Computed values

LDA run on monoclinic CaGe2O5, substitutional Ta impurity at the Ge site (Ta(Ge)) (6-fold site), 1/8 substitution (remark: doubtful: it includes the strain energy of another functional's geometry) finished: energy of substitution = -2.68 eV